Simulation summary

Y2Sc5InN8 (C2/m), neutral Sc vacancy (site 3 of 3), 32-atom cell | DFT (PBEsol) | largest on-site spin moment: 0.352 Bohr magnetons